Simulation summary

MoPt$_{2}$ in Immm, #71 / r2SCAN+SOC / density of states within about 0.2 eV of the Fermi energy: 0.607 states/eV per atom / mean carrier speed at the Fermi energy: 5.072 10⁵ m/s
BaSrTe2 in P4/mmm, neutral Sr-on-Ba antisite, 32-atom cell, from the pure elements / MACE-MPA-0 (machine-learned potential) / formation energy E$_{f}$: 0.03 eV
GaMn$_{8}$Zr$_{3}$ in P3m1, #156 / BEEF-vdW / density of states within about 0.4 eV of the Fermi energy: 1.208 states/eV per atom / electron spin polarization in an energy window around E$_{F}$: 7.34 % / maximum spin magnetic moment on a single atom: 1.105 μ_B
CNb$_{2}$(10$\bar{1}$0) slab in P$\bar{3}$m1, #164, 10.8 Å film / DFT-PBEsol / density of states within about 0.2 eV of the Fermi energy: 0.702 states/eV per atom